DFT results

1. tetragonal zinc germanium arsenide (ZnGeAs2) (P-42c): r2SCAN Λ50 at 300 K (phonon BTE, r2SCAN) 230.2 nm, four-phonon contribution to the total scattering rate of heat-carrying phonons at 300 K (BTE, r2SCAN) 9.1 %
2. V3Ir2Pt (P4/mmm): r2SCAN root mean square Fermi velocity 3.77 10⁵ m/s, ωp,a 5.43 eV, plasma frequency ωp along b 5.43 eV, c-axis plasma energy ħω_p 4.33 eV
3. cubic CsPaO3 (Pm-3m): r2SCAN, harmonic r2SCAN-calculated lowest optical vibrational frequency at Γ (minus sign for imaginary modes) 111 cm-1, maximum Γ-point phonon frequency ω_max (r²SCAN, no non-analytic term correction) 326 cm-1, lowest r2SCAN vibrational frequency among modes that double the unit cell (negative for an imaginary mode) 78 cm-1, r2SCAN most negative phonon frequency (0 if no imaginary modes) 0 cm-1, phonon cutoff frequency from r2SCAN 753 cm-1, mean vibrational frequency from the r²SCAN functional 232 cm-1
4. tetragonal Ni3Be2Zn (P4/mmm): r2SCAN modulus of rigidity 98 GPa, tensile modulus 251 GPa
5. orthorhombic Cs2Te3 (Cmc21), (011) surface plane: r2SCAN+rVV10 E_surf 0.26 J m⁻²
6. trigonal Fe3CoSi4 (P3): r2SCAN, harmonic r2SCAN-calculated lowest optical vibrational frequency at Γ (minus sign for imaginary modes) -187 cm-1, maximum Γ-point phonon frequency ω_max (r²SCAN, no non-analytic term correction) 469 cm-1, lowest r2SCAN vibrational frequency among modes that double the unit cell (negative for an imaginary mode) -197 cm-1, r2SCAN most negative phonon frequency (0 if no imaginary modes) -197 cm-1, phonon cutoff frequency from r2SCAN 475 cm-1
7. orthorhombic vanadium monosulfide (VS) (Cmcm): r2SCAN+rVV10 incompressibility 101 GPa
8. Cs4Zn2SnGeTe8 (P-1): r2SCAN+rVV10 net magnetic moment μ 0.00 μ_B/atom
9. orthorhombic CsCuGeSe3 (Fddd): HSE06 average volume per atom 36.6 Å3/atom
10. monoclinic NaMgAlAs2 (P2/m): r2SCAN formation energy from the elements -0.74 eV atom⁻¹
11. tetragonal CsSn2Br5 (I4/mcm): r2SCAN+rVV10 net magnetic moment μ 0.00 μ_B/atom
12. tetragonal tungsten phosphide (WP) (I41md): r2SCAN incompressibility 258 GPa
13. tetragonal Be2Si8C9 (P-4m2): LDA R(58.4 nm) from TDDFT 35.4 %, R(30.4 nm) from TDDFT 0.73 %, TDDFT absorption depth at 58.4 nm 11.6 nm, TDDFT absorption depth at 30.4 nm 52.7 nm
14. trigonal Zr2CI2 (P3m1): r2SCAN+D4 modulus of rigidity 28 GPa, tensile modulus 69 GPa
15. rhombohedral BaMgSnWO6 (R3m): r2SCAN modulus of rigidity 52 GPa, tensile modulus 132 GPa
16. tetragonal MnRuAl3 (P4mm): r2SCAN net magnetic moment μ 0.25 μ_B/atom
17. rhombohedral nitrogen oxide trifluoride (NOF3) (R3m), (11-23) surface plane: r2SCAN+rVV10 E_surf 0.06 J m⁻²
18. trigonal InSCl (P3m1): r2SCAN+rVV10 net magnetic moment μ 0.00 μ_B/atom
19. orthorhombic PdAu2SiSe4 (Ibam): r2SCAN+rVV10 net magnetic moment μ 0.00 μ_B/atom
20. tetragonal CeThO4 (P4/mmm), temperature: 300: Boltzmann equation in PET-OMat, on a structure that the potential relaxed and DFT didn't off-diagonal share of the lattice thermal conductivity at 300 K in an MLIP-based BTE calculation 6.01 %, four-phonon scattering fraction for heat-carrying phonons at 300 K (BTE, MLIP) 6.4 %, thermal-conductivity-weighted median phonon mean free path at 300 K from the BTE with a machine-learning interatomic potential 8.2 nm, a-axis lattice thermal conductivity at 300 K (BTE, machine-learned potential) 8.62 W m-1 K-1, lattice thermal conductivity κb at 300 K from BTE calculations with an ML potential 8.62 W m-1 K-1, lattice thermal conductivity κL in the c direction at 300 K from the phonon BTE with a machine learning interatomic potential 7.22 W m-1 K-1
21. orthorhombic Sc3ZnAl7Ge (Pmmm): r2SCAN incompressibility 92 GPa
22. rhombohedral gallium oxyhydroxide (GaO(OH)) (R3m): DD-r2SCANH with spin-orbit coupling offset of the lowest direct gap above the band gap computed with DD-r²SCANH 0.14 eV
23. AlReO4 (Cmmm): r2SCAN ratio of the second-largest to the largest principal plasma energy 0.90, solar absorptance of a flat surface 77 %, luminous transmittance in daylight (10 nm film) 89 %, −ε1/ε2 at 633 nm 0.00, reflectance at 633 nm 21 %, reflectance contrast between polarisations at 633 nm 21 points
24. InGa2Al2Sb5 (C2), (110) surface: r2SCAN E_surf 0.62 J m⁻²
25. tetragonal Pt5InAs (P4/mmm): r2SCAN modulus of rigidity 64 GPa, tensile modulus 175 GPa
26. tetragonal MgInSb (P4/nmm): r2SCAN+rVV10 average volume per atom 26.9 Å3/atom
27. tetragonal ReTc2Si (P4/mmm): r2SCAN volumetric mass density 12.55 g/cm3, atomisation energy per atom 6.44 eV atom⁻¹, D(EF) 0.627 per eV per atom
28. SrAl2GeO6 (C2/m): r2SCAN modulus of rigidity 69 GPa, tensile modulus 175 GPa
29. orthorhombic K3Ta2As (Cmcm): r2SCAN net magnetic moment μ 0.00 μ_B/atom
30. orthorhombic K2Pt2Ge (Immm): r2SCAN ρ(300 K) 25.2 μΩ cm
31. K3CuMg2Si2O8 (Pca21): r2SCAN+rVV10 incompressibility 64 GPa
32. triclinic OsW2Te4 (P-1): r2SCAN+rVV10 formation energy from the elements -0.13 eV atom⁻¹